Simulation summary

crystal, space group, system, method, remark, result, expt.
PbCdSSe, "P2/m, monoclinic", -, DFT-PBEsol, -, cell volume per atom 24.1 Å³ per atom, -
C4H8CuN2O4, "P21/c, monoclinic", at 6 GPa, MN15, -, calculated band gap Eg 5.42 eV, -
LaAgO, P4/nmm, -, MACE-MPA-0 (machine-learned potential), -, bulk modulus B 53 GPa, -
Ca4MgTe4S, "Immm, orthorhombic", -, GW (G0W0@r²SCAN), -, calculated band gap Eg 3.11 eV, -
anatase (titanium dioxide), -, -1% uniaxial strain along [100], LAK, -, median energy of optical transitions 5.999 eV; strain-induced change in total energy 1.140 meV/atom; applied uniaxial stress (σ > 0 for tension) -3.086 GPa, -
SrNiSO6, "P312, trigonal", "+1% biaxial strain in the (0001) plane, other dimensions held", DFT-HSE06, -, calculated band gap Eg 2.95 eV, -
Ga4NAs3, "P3m1, trigonal", -, DFT-HSE06, -, calculated band gap Eg 0.00 eV, -
WAu5, "P-62m, hexagonal", "+2.4% biaxial strain in the (0001) plane, other dimensions held", DFT-r2SCAN, -, density of states N(E) averaged over approximately EF ± 0.2 eV 0.578 states/eV per atom; strain-induced change in total energy 23.32 meV/atom; avg. in-plane stress (+ = tension) 8.445 GPa, -
NaSrSb, "P63/mmc, hexagonal", -, DFT-HSE06, -, cell volume per atom 31.8 Å³ per atom, -
CuAl2-type dichromium boride, -, "+2% biaxial strain in the (001) plane, other dimensions held", DFT-HSE06, -, density of states N(E) averaged over approximately EF ± 0.2 eV 0.379 states/eV per atom; strain-induced change in total energy 16.76 meV/atom; avg. in-plane stress (+ = tension) 14.06 GPa, -
ordered Cs1.5Rb0.5Se, "Ibam, orthorhombic", -, DFT (LDA), -, average electron effective mass 0.39 m_e, -
NbSn2S6, "R-3, rhombohedral", -, rVV10, -, calculated band gap Eg 0.00 eV, -
Ba3SrGe2O6, "P-3m1, trigonal", -, B1WC, -, calculated band gap Eg 3.16 eV, -
CrAl3, "I4/mmm, tetragonal", -, DFT-HSE06, not the ground state, magnetization M 0.70 μ_B/atom, -
Pb3Ag2Zn2P4, P-3m1, on the lattice of Ca3Ag2Zn2P4, vdW-DF-cx, -, calculated band gap Eg 0.00 eV, -
MnFe4Pt3Pd4, "Pmmm, orthorhombic", +1.5% shear strain between [100] and [010], PET-OMat-S (machine-learned potential), not the ground state, strain-induced change in total energy 1.019 meV/atom; τ 1.517 GPa, -
Ca2Zn6SiGe, "Amm2, orthorhombic", -, r²SCAN-L, doubtful: it includes the strain energy of another functional's geometry, ΔHf -0.34 eV atom⁻¹, -
Ba2CuO3, "Immm, orthorhombic", -, GAM, -, density of states N(E) averaged over approximately EF ± 0.2 eV 0.145 states/eV per atom, -
Zn2HgTe3, "P1, triclinic", -, PET-OMat-S (machine-learned potential), -, cell volume per atom 28.6 Å³ per atom, -
Ba2ScTaO6, "P4/mmm, tetragonal", -, DFT-PBEsol, -, ΔHf -3.21 eV atom⁻¹, -
ScLi4Sn, F-43m, -, DFT-PBEsol, -, density of states N(E) averaged over approximately EF ± 0.2 eV 0.842 states/eV per atom, -
Mg3ZnSeS2Te, "C2, monoclinic", -, DFT-HSE06, -, ΔHf -1.22 eV atom⁻¹, -
Rh2CoBi, I4/mmm, spins up-up-down, HSE12s, -, calculated band gap Eg 0.00 eV, -
BP (boron phosphide), "P63/mmc, hexagonal", -, DFT-HSE06, -, calculated band gap Eg 1.20 eV, "BP (zinc blende, F-43m): band gap = 2.0 eV"
Nb2CoIrNi8, "P-4m2, tetragonal", +1.6% uniaxial strain along [100], DFT-r2SCAN, -, density of states N(E) averaged over approximately EF ± 0.4 eV 0.751 states/eV per atom; DOS spin polarization near EF -23.34 %; largest atomic spin magnetic moment 1.834 μB, -
Al2Se3S2, Cm, -, DFT (LDA), -, calculated lowest direct band-gap energy E_dir 1.534 eV, -
hexagonal triuranium octaoxide, -, started as Amm2, DFT-r2SCAN, -, magnetization M 0.18 μ_B/atom, -
MnAs2O6, "P-31m, trigonal", spins up-up-down, MS1, -, calculated band gap Eg 1.34 eV, -
TeSe3O, "P1, triclinic", -1.5% biaxial strain in the (001) plane, DFT-HSE06, -, calculated lowest direct band-gap energy E_dir 1.937 eV, -
Sc4RhCo2Hg, "R-3m, rhombohedral", +2.4% biaxial strain in the (0001) plane, DFT-r2SCAN, doubtful, strain-induced change in total energy 11.12 meV/atom; avg. in-plane stress (+ = tension) 4.203 GPa, -
CoFCl, P21/m, spins parallel, TASK, -, largest atomic spin magnetic moment 2.680 μB, -
Cd2Hf7O16, "R-3, rhombohedral", -, DFT-r2SCAN, -, cell volume per atom 12.1 Å³ per atom, -